Computed values

Formula, Symmetry, System, Theory, Lowest q = 0 optical phonon frequency ν_opt (minus sign if imaginary) [cm⁻¹]
HfSc₃Ta₄Ga₄, I4mm, "-4.5% uniaxial strain along [100], other dimensions held", DFT (r2SCAN), 46.28
Y3GaAlN5, I4mm, -, DFT-PBEsol, -257.5